Computed values

According to r²SCAN, Au2BiGaO4 (P-3m1, No. 164) has a volumetric mass density of 10.37 g cm⁻³, a mean nearest-neighbour (NN) spacing of 2.090 angstrom, a lattice constant a of 3.261 angstrom, a length of lattice vector c of 12.81 angstrom and an average nearest-neighbor distance at the 2-coordinate Au site of 2.052 angstrom.
According to r²SCAN, C4VZr3 (Pm-3m, No. 221) (+2% biaxial strain in the (110) plane) has a volumetric mass density of 6.182 g cm⁻³, a mean nearest-neighbour (NN) spacing of 2.311 angstrom, a minimum distance from Zr to its nearest neighbors of 2.311 angstrom, a distance from Zr to its farthest first-shell neighbor of 2.345 angstrom and a relative change in the (110) interplanar spacing of -0.969 %.
At the GGA-PBE level, cubic LaAlO3 (Pm-3m) (+1% biaxial strain in the (001) plane) shows a volumetric mass density of 6.330 g cm⁻³, a mean nearest-neighbour (NN) spacing of 2.067 angstrom, a minimum distance from Al to its nearest neighbors of 1.892 angstrom, a distance from Al to its farthest first-shell neighbor of 1.925 angstrom and a relative change in the (001) interplanar spacing of -0.729 %. When unstrained LaAlO3 (pseudocubic perovskite, R-3c) is measured, the density is 6.51 g/cm³ (single crystal, 298 K).
At the GGA-PBEsol level, O4PbSi (Cmmm, No. 65) (remark: doubtful) shows a volumetric mass density of 7.654 g cm⁻³.
At the GGA-PBE level, cubic strontium titanate (Pm-3m, No. 221) (-1.6% biaxial strain in the (001) plane) shows a volumetric mass density of 5.087 g cm⁻³, a mean nearest-neighbour (NN) spacing of 2.110 angstrom, a minimum distance from O to its nearest neighbors of 1.939 angstrom, a distance from O to its farthest first-shell neighbor of 1.991 angstrom and a relative change in the (001) interplanar spacing of 1.053 %. When unstrained SrTiO3 (Pm-3m) is measured, the density is 5.12 g/cm³ (293 K).
According to rev-vdW-DF2, SnI2 (Pnma) has a volumetric mass density of 5.203 g cm⁻³, a mean nearest-neighbour (NN) spacing of 3.047 angstrom, a lattice constant a of 10.50 angstrom, a unit-cell edge length b of 4.489 angstrom, a length of lattice vector c of 10.09 angstrom and an avg. 1NN shell distance (I site) of 3.170 angstrom. Experimentally, SnI2 (monoclinic, C2/m) has a density of 5.28 g/cm³.
At the r²SCAN level, In3AlAs4 (Amm2) shows a volumetric mass density of 5.165 g cm⁻³ and a mean nearest-neighbour (NN) spacing of 2.550 angstrom.
According to GGA-PBEsol, ordered In0.125Al0.875N (P4/mmm, No. 123) has a volumetric mass density of 4.817 g cm⁻³, a mean nearest-neighbour (NN) spacing of 1.996 angstrom, a lattice constant a of 2.941 angstrom, a length of lattice vector c of 16.57 angstrom and an average nearest-neighbor distance at the 6-coordinate In site of 2.164 angstrom.